- AgPt2Ti (space group P4/mmm): EAM (force field) isotropic shear modulus μ (Hill approximation) 44.43 GPa, E_Hill 123.3 GPa, elastic stiffness constant C11 214.2 GPa, elastic stiffness constant C12 159.1 GPa, elastic stiffness constant C13 169.1 GPa, elastic stiffness constant C33 225.5 GPa